DFT results

K2PbHfTe4 in P2/m by rSCAN (remark: doubtful: it includes the strain energy of another functional's geometry) => E_f -0.99 eV atom⁻¹
BaCuSnGe2 in I4mm by HSE06 => E_f -0.35 eV atom⁻¹
YRu2AsSi in I4mm by MACE-MPA-0 (machine-learned potential) => E_f -0.83 eV atom⁻¹
Nb6MoSn in Pm-3 by PET-MAD-S 1.6 (machine-learned potential) => E_f -0.08 eV atom⁻¹
Ca2Rh in I4/mcm by r²SCAN => E_f -0.33 eV atom⁻¹
VPd2Au in P4/mmm by r²SCAN+rVV10 (remark: doubtful: it includes the strain energy of another functional's geometry) => E_f -0.22 eV atom⁻¹
PbSeS in Ima2 by PET-MAD-S 1.6 (machine-learned potential) => E_f -0.40 eV atom⁻¹
TaPd in P4/nmm by mBEEF => E_f -0.39 eV atom⁻¹